Task: estimate the r2SCAN+rVV10 result for InLiSiTe4 (I-4).
Answer: net magnetic moment 0.00 μB per atom

Task: estimate the r2SCAN result for Hf2Ge (I4/mcm).
Answer: net magnetic moment 0.00 μB per atom

Q: What does PBE give for Pt4DyNa (F-43m) (remark: 4f moments left out)?
A: The net magnetic moment is 0.00 μB per atom.

Q: What does r2SCAN+rVV10 give for Si4BiAs3 (P-3m1)?
A: The net magnetic moment is 0.00 μB per atom.

Task: estimate the r2SCAN+U result for Ni2CuO3 (Cmcm).
Answer: net magnetic moment 0.00 μB per atom

Q: What does r2SCAN+rVV10 give for Zn3Cs2TeS3 (C2)?
A: The net magnetic moment is 0.00 μB per atom.

Q: What does r2SCAN give for gamma-WAg2O4 (Fd-3m)?
A: The net magnetic moment is 0.00 μB per atom.

Q: What does HSE06 give for Au2AsPO6 (Cm)?
A: The net magnetic moment is 0.00 μB per atom.

Task: estimate the r2SCAN+rVV10 result for NiMgRb2Br6 (P4/mmm).
Answer: net magnetic moment 0.00 μB per atom

Q: What does r2SCAN give for Li4Sm3Sn4 (Immm) (remark: 4f moments left out)?
A: The net magnetic moment is 0.00 μB per atom.

Q: What does r2SCAN+rVV10 give for ZrI3 (P63/mcm)?
A: The net magnetic moment is 0.00 μB per atom.

Q: What does r2SCAN+rVV10 give for Bi2Sn5As2Te5 (R-3m)?
A: The net magnetic moment is 0.00 μB per atom.

Task: estimate the r2SCAN result for Ta3Sr2O9 (P4/mmm).
Answer: net magnetic moment 0.00 μB per atom

Q: What does r2SCAN+U give for FeCuI4 (I-4)?
A: The net magnetic moment is 0.00 μB per atom.

Task: estimate the PBE+U result for distorted rutile CrF2.
Answer: net magnetic moment 0.00 μB per atom

Q: What does r2SCAN+D3 give for IrZrSb (F-43m)?
A: The net magnetic moment is 0.00 μB per atom.

Q: What does r2SCAN+rVV10 give for CsBr3 (I4/mcm)?
A: The net magnetic moment is 0.00 μB per atom.

Q: What does r2SCAN give for Os3LaSi2 (P6/mmm)?
A: The net magnetic moment is 0.00 μB per atom.

Q: What does PBE give for V2Ba3O8 (R-3m)?
A: The net magnetic moment is 0.00 μB per atom.

Q: What does PBE+U give for double perovskite WMnBa2O6?
A: The net magnetic moment is 0.00 μB per atom.

Q: What does r2SCAN give for Sn3Zr5 (P63/mcm)?
A: The net magnetic moment is 0.00 μB per atom.

Q: What does r2SCAN+U+rVV10 give for VBr3 (R-3c)?
A: The net magnetic moment is 0.50 μB per atom.

Q: What does r2SCAN give for OsTl5O6 (C2/m)?
A: The net magnetic moment is 0.08 μB per atom.

Task: estimate the r2SCAN result for ScRbO2 (R-3m).
Answer: net magnetic moment 0.00 μB per atom

Task: estimate the r2SCAN+U result for Mn2RbF8 (P2/m).
Answer: net magnetic moment 0.64 μB per atom

Task: estimate the PBE result for Fe2O3 (I-4m2).
Answer: net magnetic moment 0.00 μB per atom
When Fe2O3 (γ, defect spinel, Fd-3m) is measured, the saturation moment per atom is 0.5 μB.

Q: What does HSE06 give for AgIr(PO4)2 (P-1)?
A: The net magnetic moment is 0.00 μB per atom.

Q: What does r2SCAN+rVV10 give for LiPd2AlO6 (C2/m)?
A: The net magnetic moment is 0.00 μB per atom.

Task: estimate the r2SCAN result for Ni4Eu3Ca (P3m1) (remark: the magnetic order is undecided).
Answer: net magnetic moment 2.68 μB per atom

Task: estimate the HSE06 result for ZrBa6O8 (Fm-3m).
Answer: net magnetic moment 0.00 μB per atom

Q: What does r2SCAN+rVV10 give for CuSr2O2Br (R-3m)?
A: The net magnetic moment is 0.00 μB per atom.

Q: What does r2SCAN give for LiCd (P63/mmc)?
A: The net magnetic moment is 0.00 μB per atom.